First-principles data

compound & system & method & remark & result \\
\hline
O vacancy near the o-HfO$_{2}$(100)/a-SiO$_{2}$ interface & distance to interface 1 = 0.6 Å, in a-SiO$_{2}$, nearest neighbors 1 × Hf, 1 × Si & HSE06 & one site in one model; a metastable level; the carrier is trapped on other atoms nearby; not converged with the cell's size; this method missed its lab check & trap level E$_{t}$(-1/-2) referenced to E$_{V}$ of orthorhombic HfO$_{2}$ 5.16 eV; (-1/-2) charge transition level relative to the o-HfO$_{2}$ CBM, measured downward 0.87 eV; (-1/-2) charge transition level above the VBM of amorphous SiO$_{2}$ 5.71 eV; E$_{CBM}$(a-SiO$_{2}$) − ε(-1/-2) 1.76 eV \\
O vacancy near the o-HfO$_{2}$(100)/a-Al$_{2}$O$_{3}$ interface & 2.1 Å into orthorhombic HfO$_{2}$ from interface 2, site bonded to 3 Hf & HISS & one site in one model; the same calculation in HSE06 missed its lab check & trap level E$_{t}$(+2/+1) referenced to E$_{V}$ of orthorhombic HfO$_{2}$ 4.28 eV; trap level E$_{t}$(+1/0) referenced to E$_{V}$ of orthorhombic HfO$_{2}$ 4.60 eV; trap level E$_{t}$(0/-2) referenced to E$_{V}$ of orthorhombic HfO$_{2}$ 6.03 eV \\